Computed values

formula & space group & case & theory & result \\
\hline
CdZn2S3 & Cc & at 2 GPa & r2SCAN meta-GGA & d$_{max}$ from Zn to its first coordination shell 2.335 Å; ΔV/V -2.591 % \\
zinc nitride ZnN$_{6}$ & #14 & +0.75% uniaxial strain along [010] & r2SCAN+D3(BJ) & d$_{max}$ from Zn to its first coordination shell 2.033 Å; mean ε$_{trans}$ -0.232 % \\